First-principles data

r2SCAN gives Ti5WZn2 (I4/mmm) a magnetic moment per atom of 0.35 μB/atom. r2SCAN+rVV10 gives La2MgAlSe5 (Cmc2_1) a Fermi-level DOS projected onto La 5d orbitals (per eV per La atom) of 0.44, a Fermi-level DOS projected onto La 4f orbitals (per eV per La atom) of 0.17, a Fermi-level DOS projected onto Al 3p orbitals (per eV per Al atom) of 0.13 and a Fermi-level DOS projected onto Se 4p orbitals (per eV per Se atom) of 0.024. r2SCAN+U gives KMn2O(HPO4)(PO4) (P2_1/m) a net magnetization of 0.51 T. r2SCAN gives RbCu(BF4)2 (R-3) a mean atomic volume of 13.4 Å3/atom. r2SCAN gives Li2PbO3 (C2/c) a ΔEf of -1.57 eV atom⁻¹. r2SCAN+rVV10 predicts that PbCd3Cl8 (R-3m) has a ΔEf of -1.40 eV atom⁻¹. r2SCAN predicts that LaY3Pd4 (Pm) has an average La Bader charge of 1.36 e, an average Y Bader charge of 1.64 e and an average Pd Bader charge of -1.57 e. r2SCAN gives Ti8C3N3S2 (P-3m1) a σ_abs/V for a small spherical nanoparticle in water at λ = 400–700 nm of 20 μm²/μm³ and a σ_abs/V for a small spherical nanoparticle in water at λ = 700–1350 nm of 4.6 μm²/μm³.